## CoRh6Ag (P4/mmm)
HSE06 hybrid DFT results
remark: not the ground state
theoretical band gap: 0.00 eV

## GeSc2S2Te2 (Pmm2)
PET-OMat-S (machine-learned potential) results
lowest optical phonon at the zone centre (negative if imaginary): -162.1 cm⁻¹

## CO2-III (Cmce), at 6 GPa
HSE06+D3 results
theoretical smallest direct gap: 9.331 eV
hole mass (harmonic mean over directions): 2.019 m_e

## ScAsO4 (P21/c)
DFT (PBEsol) results
mean electron mass: 0.51 electron masses

## LaPdAl (P-6m2)
AM05 results
density of states within about 0.2 eV of the Fermi level: 0.881 states/eV per atom
mean Fermi velocity: 4.100 10⁵ m/s

## C10H8FNO2S (P-1)
r2SCAN meta-GGA results
remark: doubtful: it includes the strain energy of another functional's geometry
energy of formation: -0.20 eV per atom

## Ba3SrNb2O9 (P-3m1), -1.2% strain applied along the [11-20] axis
vdW-DF2 results
theoretical smallest direct gap: 3.023 eV

## Ge3Si6C (R3m), (0001) biaxial strain, ε = +1%
DFT (PBEsol) results
volume: 19.1 Å³ per atom